compound; symmetry; system; method; remark; result
C54 TiGe2; Fddd; -0.5% biaxial strain in the (001) plane; DFT-r2SCAN; without LO-TO splitting; highest optical phonon frequency at Γ 314 cm^-1
TiSi; P63/mmc; -; DFT-PBEsol; -; average volume per atom 14.6 Å³ per atom